Simulation summary

crystal	case	functional	remark	relative enthalpy ΔH at 298 K (isolated reactants taken as zero) [kJ/mol]
the reactant complex of the gas-phase ligand exchange TaBr5 + SiH(CH3)3 → TaHBr4 + SiBr(CH3)3	singlet	PBE0-D3(BJ)//ωB97X-D3(BJ)	not checked against measurements	-54.4
association complex formed by GaF₃ and SiCl(CH₃)₃ in the gas phase before they exchange ligands to yield GaClF₂ and SiF(CH₃)₃	S = 0	ωB97M-V//ωB97X-D3(BJ)	not checked against measurements	-81.1
product complex of Co(CH₂CHCH₂)(CO)₃ + CH₃CH(CH₃)OH → Co(CH₃CH(CH₃)O)(CO)₃ + CH₃CHCH₂ (gas-phase protolysis)	S = 0	ωB97M-V//ωB97X-D3(BJ) (ωB97X-V for some structures)	not checked against measurements	15.0
reactant complex of the gas-phase ligand exchange W((CH3)3CN)2(N(CH3)2)2 + SiH2Cl2 → W((CH3)3CN)2(N(CH3)2)Cl + SiH2ClN(CH3)2	S = 0	ωB97M-V//ωB97X-D3(BJ)	not checked against measurements	-24.3